Computed values

Crystal & Space group & System & Functional & Remark & Result \\
\hline
In3BPSb3 & R3m & keeping the In3BAsSb3 lattice & r2SCAN+SOC & - & electronic DOS in a window of about ±0.2 eV centered on the Fermi energy 0.067 states/eV per atom \\
CrSnO2 & P63/mmc & +1.5% biaxial strain in the (11-20) plane & LDA & doubtful: the average over energy may be far from the value at the Fermi level itself, and can even change the other way & electronic DOS in a window of about ±0.2 eV centered on the Fermi energy 0.169 states/eV per atom; spin polarization around the Fermi energy 42.49 % \\
BaLaAgO4 & I4mm & - & HSE06 & - & electronic DOS in a window of about ±0.2 eV centered on the Fermi energy 0.232 states/eV per atom \\
SrNiAuCd & R3m & - & r2SCAN+SOC & - & electronic DOS in a window of about ±0.2 eV centered on the Fermi energy 0.453 states/eV per atom; Fermi-surface average of vF 5.310 10⁵ m/s \\
HfSn2Se6 & C2/m & - & LDA & - & electronic DOS in a window of about ±0.2 eV centered on the Fermi energy 0.131 states/eV per atom \\
CaLi2 & Fd-3m & keeping the CaAl2 lattice & HSE12s & - & electronic DOS in a window of about ±0.2 eV centered on the Fermi energy 0.685 states/eV per atom \\
HfIr2In & I4/mmm & - & r2SCAN & - & electronic DOS in a window of about ±0.2 eV centered on the Fermi energy 0.211 states/eV per atom; Fermi-surface average of vF 9.318 10⁵ m/s; directionally averaged bare plasma frequency 5.402 eV; basal-plane Drude plasma energy ħω_p 2.404 eV; Drude ħω_p (c-axis component) 8.716 eV; direction-averaged ρλ 16.01 10⁻¹⁶ Ω m² \\
BaCuO2 & P4/mmm & - & r2SCAN & - & electronic DOS in a window of about ±0.2 eV centered on the Fermi energy 0.179 states/eV per atom; Fermi-surface average of vF 6.828 10⁵ m/s \\
B11 TiAu & P4/nmm & +1.12% shear strain between [110] and [001] & r2SCAN & - & electronic DOS in a window of about ±0.2 eV centered on the Fermi energy 0.501 states/eV per atom; Fermi-surface average of vF 4.404 10⁵ m/s; energy relative to the unstrained structure 0.585 meV atom⁻¹; τ 1.017 GPa \\
ZrAu & P4/mmm & keeping the TiAu lattice & r2SCAN & - & electronic DOS in a window of about ±0.2 eV centered on the Fermi energy 0.748 states/eV per atom; Fermi-surface average of vF 6.856 10⁵ m/s; directionally averaged bare plasma frequency 8.054 eV; basal-plane Drude plasma energy ħω_p 8.414 eV; Drude ħω_p (c-axis component) 7.281 eV; direction-averaged ρλ 5.955 10⁻¹⁶ Ω m² \\
TiCo2Ga & Fm-3m & +4.5% biaxial strain in the (001) plane & WC & - & electronic DOS in a window of about ±0.2 eV centered on the Fermi energy 0.589 states/eV per atom; Fermi-surface average of vF 2.388 10⁵ m/s; spin polarization around the Fermi energy 26.15 %; max. atomic spin moment ms 0.525 μB \\
Sr2Fe2OSe2F2 & I4/mmm & under 8 GPa & LDA & - & electronic DOS in a window of about ±0.2 eV centered on the Fermi energy 0.627 states/eV per atom; spin polarization around the Fermi energy -35.74 %; max. atomic spin moment ms 3.175 μB \\
CaPdAg4 & F-43m & - & HSE06 & - & electronic DOS in a window of about ±0.2 eV centered on the Fermi energy 0.246 states/eV per atom; isotropic shear modulus μ (Hill approximation) 29.93 GPa; isotropic Young's modulus in the Voigt–Reuss–Hill (VRH) scheme 79.28 GPa; elastic stiffness coefficient c11 108.7 GPa; elastic stiffness coefficient c12 58.61 GPa; elastic stiffness coefficient c44 33.71 GPa \\
V2MoFe & F-43m & - & vdW-DF-cx & - & electronic DOS in a window of about ±0.2 eV centered on the Fermi energy 0.984 states/eV per atom; Fermi-surface average of vF 2.493 10⁵ m/s; spin polarization around the Fermi energy 34.74 %; max. atomic spin moment ms 0.813 μB \\
rock-salt titanium nitride & - & [001]–[110] shear strain: +3.6% & r2SCAN-L & - & electronic DOS in a window of about ±0.2 eV centered on the Fermi energy 0.433 states/eV per atom; Fermi-surface average of vF 6.770 10⁵ m/s; energy relative to the unstrained structure 6.677 meV atom⁻¹; τ 6.146 GPa \\
ordered Ba0.5Ca0.5ZnGe & P-3m1 & keeping the BaCaZn2Sn2 lattice & BEEF-vdW & - & electronic DOS in a window of about ±0.2 eV centered on the Fermi energy 0.167 states/eV per atom \\
ScRhAu2 & P4/mmm & - & HISS & - & electronic DOS in a window of about ±0.2 eV centered on the Fermi energy 0.128 states/eV per atom \\
PtAu5 & Cmmm & - & HSE06 & - & electronic DOS in a window of about ±0.2 eV centered on the Fermi energy 0.261 states/eV per atom \\
HfSi (hafnium monosilicide) & Cmcm & - & LDA & - & electronic DOS in a window of about ±0.2 eV centered on the Fermi energy 0.259 states/eV per atom \\
Ti2Al & P-62m & - & HSE06 & - & electronic DOS in a window of about ±0.2 eV centered on the Fermi energy 0.368 states/eV per atom \\
ZrGa2 & P6/mmm & - & LDA & - & electronic DOS in a window of about ±0.2 eV centered on the Fermi energy 0.177 states/eV per atom \\
Mo2TiTe6 & R-3 & - & r2SCAN & - & electronic DOS in a window of about ±0.2 eV centered on the Fermi energy 0.438 states/eV per atom \\
ordered SnCdSe1.5Te0.5 & Pm & keeping the Zn2Cd2Se3Te lattice & r2SCAN & - & electronic DOS in a window of about ±0.2 eV centered on the Fermi energy 0.037 states/eV per atom \\
YScCuAg & P4mm & keeping the YScAuAg lattice & LDA & - & electronic DOS in a window of about ±0.2 eV centered on the Fermi energy 0.759 states/eV per atom; Fermi-surface average of vF 3.843 10⁵ m/s \\